First-principles data

Sc4C3 [R-3m, #166] was studied in WC, where its calculated E_LUMO − E_HOMO equals 0.134 eV.

Within GGA-PBEsol, Zr substituting for Hf in Hf2AuAl3 [R-3m] (12.5% Zr) is found to have an electronic density of states near the Fermi level (within about 0.4 eV) of 0.625 states/eV per atom.